Calculated properties

NbMoCN (No. 156), neutral v_Nb, simulation box of 36 atoms by revTPSS => density of states within about 0.4 eV of the Fermi level 0.293 states/eV per atom
NbMoN2 (P3m1), neutral Mo vacancy (site 1 of 2), 32-atom cell by DFT (PBE) => density of states within about 0.4 eV of the Fermi level 0.374 states/eV per atom
Ti₃Nb₂C₂N₃ (No. 160), W_Nb (next to 3 C and 3 N), 25% W doping by DFT (PBE) => density of states within about 0.4 eV of the Fermi level 0.393 states/eV per atom
niobium vanadium tungsten silicide NbV₂WSi₈ (No. 47), Mn_V, site fraction 1/4 by r2SCAN meta-GGA => density of states within about 0.4 eV of the Fermi level 0.306 states/eV per atom
tantalum niobium tungsten sulfide TaNbW₂S₈ (No. 44), neutral v_S (site 2 of 4), simulation box of 24 atoms by GFN1-xTB (tight binding) => density of states within about 0.4 eV of the Fermi level 0.364 states/eV per atom
Sn2GeTe5Se, sheet by PBE+D3(BJ) => density of states within about 0.4 eV of the Fermi level 0.530 states/eV per atom
magnesium aluminum antimonide Mg₄AlSb (No. 166), Pb_Mg (10-fold site), site fraction 1/16 by DFT (PBE) => density of states within about 0.4 eV of the Fermi level 0.250 states/eV per atom
niobium molybdenum sulfide NbMo₃S₈ (No. 44) by r2SCAN meta-GGA (remark: doubtful) => density of states within about 0.4 eV of the Fermi level 0.228 states/eV per atom
NbSi₂C₃ (No. 156), Y_Nb, 25% Y doping by DFT (PBEsol) => density of states within about 0.4 eV of the Fermi level 0.264 states/eV per atom
sodium ruthenium platinum antimonide Na₄RuPtSb₄ (No. 2), neutral Pt_Na (15-fold site), simulation box of 30 atoms by revTPSS => density of states within about 0.4 eV of the Fermi level 0.466 states/eV per atom
HfZrNb₄C₂N₄ (No. 12) by DFT (PBEsol) => density of states within about 0.4 eV of the Fermi level 0.401 states/eV per atom, energy of mixing from ZrNb2CN2 and HfNb2CN2 in the Immm structure 0.068 meV/atom
Sc-In-Ga compound Sc₃In₂Ga₃ (No. 187), Cd_In (site 2 of 2), 25% Cd doping by DFT-LDA => density of states within about 0.4 eV of the Fermi level 0.840 states/eV per atom
ordered Sr₀.₅Ca₀.₅Cd (No. 225) by r2SCAN meta-GGA => density of states within about 0.4 eV of the Fermi level 0.668 states/eV per atom, energy of mixing from SrCd and CaCd in the Pm-3m structure 9.218 meV/atom
sudovikovite (platinum diselenide), neutral Liᵢ, +2.4% biaxial strain in the (0001) plane, 27-atom supercell by rev-vdW-DF2 => density of states within about 0.4 eV of the Fermi level 0.311 states/eV per atom
cobalt hafnium silicide Co₂HfSi₂ (No. 139) by SCAN => density of states within about 0.4 eV of the Fermi level 0.443 states/eV per atom
ordered Cs₀.₅Rb₀.₅ (No. 123), neutral Cs_Rb, simulation box of 32 atoms by DFT-LDA => density of states within about 0.4 eV of the Fermi level 0.959 states/eV per atom
Si₂CGe (No. 115) by PBE+D3(BJ) => density of states within about 0.4 eV of the Fermi level 0.196 states/eV per atom
Ti2PdZn (P4/mmm), neutral Zn-on-Ti antisite, under +2% of biaxial strain in the (001) plane, 32-atom cell by DFT (PBEsol) => density of states within about 0.4 eV of the Fermi level 1.072 states/eV per atom
tin (No. 194) by DFT-LDA => density of states within about 0.4 eV of the Fermi level 0.097 states/eV per atom
delta′-dititanium nitride, B_N, site fraction 1/10 by r2SCAN meta-GGA => density of states within about 0.4 eV of the Fermi level 0.478 states/eV per atom
ordered Mg₀.₅Cd₀.₅ (No. 156), In_Cd (site 2 of 3), 16.7% In doping, +1.5% biaxial strain in the (0001) plane by DFT (PBEsol) => density of states within about 0.4 eV of the Fermi level 0.392 states/eV per atom
Pt₃S₂Se₄ (No. 156), Br_S (site 2 of 2), site fraction 1/8 by PBE+D3(BJ) => density of states within about 0.4 eV of the Fermi level 0.267 states/eV per atom
ZrTi2N3 (P2/m) by DFT-LDA => density of states within about 0.4 eV of the Fermi level 0.395 states/eV per atom
Ti3Co2NiSi3 (Amm2) by WC => density of states within about 0.4 eV of the Fermi level 0.759 states/eV per atom
Hf₂CN (No. 166) by r2SCAN meta-GGA => density of states within about 0.4 eV of the Fermi level 0.218 states/eV per atom
tantalum molybdenum selenide TaMoSe₄ (No. 187) by optB88-vdW => density of states within about 0.4 eV of the Fermi level 0.372 states/eV per atom
Zr-Ga compound ZrGa₂ (No. 65) by DFT-LDA => density of states within about 0.4 eV of the Fermi level 0.360 states/eV per atom
ordered Si₀.₅Sn₀.₃₇₅Ge₀.₁₂₅ (No. 215) by DFT (PBEsol) => density of states within about 0.4 eV of the Fermi level 0.046 states/eV per atom
Pd₆GeSi₂ (No. 143), neutral Ge_Si (site 2 of 2), simulation box of 27 atoms by AM05 => density of states within about 0.4 eV of the Fermi level 0.226 states/eV per atom
titanium disulfide (No. 164), neutral Oᵢ, simulation box of 27 atoms by DFT-LDA => density of states within about 0.4 eV of the Fermi level 0.196 states/eV per atom
In₃AlN₂P₂ (No. 35) by DFT (PBE) (remark: doubtful) => density of states within about 0.4 eV of the Fermi level 0.075 states/eV per atom
barium titanium ruthenium oxide Ba₂TiRuO₆ (No. 123) by DFT-LDA => density of states within about 0.4 eV of the Fermi level 0.377 states/eV per atom, largest spin moment on one atom 0.002 μB